Simulation summary

compound	symmetry	system	theory	ionization potential (IP) [eV]
BrIS2Zr	#2	ultrathin sheet, 1 layer thick	r2SCAN+D3(BJ)	6.36